{"formula": "Nb2CSe2", "sg": "R-3m, no. 166", "xc": "rev-vdW-DF2", "formation energy [eV per atom]": -0.85}
{"formula": "scandium digermanide (ScGe2)", "sg": "Cmcm, no. 63", "case": "(001) facet, 3.8 Å thick film", "xc": "DFT-HSE06", "remark": "doubtful: it includes the strain energy of another functional's geometry", "surface energy [J/m²]": 0.95}
{"formula": "YRh4Si2", "sg": "P42/mnm", "xc": "DFT (LDA)", "density of states within about 0.4 eV of the Fermi level [states/eV per atom]": 0.665}
{"formula": "RhLaCa2", "sg": "Cmcm, no. 63", "xc": "DFT-HSE06", "density of states within about 0.4 eV of the Fermi level [states/eV per atom]": 0.606}
{"formula": "TaSi2C3", "sg": "I-4m2, no. 119", "case": "neutral H interstitial defect (H(i)), 30-atom cell, chemical potentials of the pure elements", "xc": "DFT-r2SCAN", "formation energy [eV]": 0.40}
{"formula": "Ba2RuFeO6", "sg": "Fm-3m", "case": "S substituting for O, 1 in 24", "xc": "TM", "remark": "not the ground state", "density of states within about 0.4 eV of the Fermi level [states/eV per atom]": 0.407, "spin polarisation near the Fermi level [%]": 33.96, "largest spin moment on one atom [μB]": 3.760}
{"formula": "LiP", "sg": "P21/c", "case": "(010) surface, 9.8 Å film", "xc": "HLE17", "work function [eV]": 5.08}
{"formula": "SrMoNiP2", "sg": "I-4m2", "xc": "TM", "density of states within about 0.2 eV of the Fermi level [states/eV per atom]": 0.454}
{"formula": "GaIn2P2As", "sg": "I-4m2, no. 119", "case": "neutral Li interstitial defect (Li(i)), 30-atom cell, chemical potentials of the pure elements", "xc": "DFT-r2SCAN", "formation energy [eV]": 0.23}
{"formula": "Ge5SiC2", "sg": "Pm, no. 6", "xc": "DFT-r2SCAN", "volume [Å³ per atom]": 17.1}
{"formula": "CoHf2N2(001) surface", "sg": "I4/mmm, no. 139", "case": "5.8 Å thick film", "xc": "DFT-PBEsol", "work function [eV]": 3.22}
{"formula": "zinc metatitanate (ZnTiO3)", "sg": "Cmc21, no. 36", "case": "(010) facet, 13.7 Å thick film", "xc": "DFT (LDA)", "calculated band gap [eV]": 2.26, "lab value": "bulk ZnTiO3 (R-3): band gap 3.06 eV"}